Calculated properties

| Compound | Symmetry | System | Method | Result |
|---|---|---|---|---|
| MgGa2O4 | Pnma | - | r2SCAN | Eb (hydrogenic donor) 15.5 meV; effective Bohr radius of a hydrogenic donor 25.8 Å; total (electronic + ionic) dielectric constant ε0 for screening of a point charge 18.0 |
| chair graphane (CH) | - | B_C center | r²SCAN+rVV10, against HSE06's band edges | position of the defect's donor level below E_CBM 4.28 eV; EA − EV 1.72 eV; ionization energy of the deepest defect level, measured from the nearer band edge 1.72 eV; acceptor PL peak energy 2.67 eV; classical capture barrier height in the configuration coordinate diagram 4.13 eV |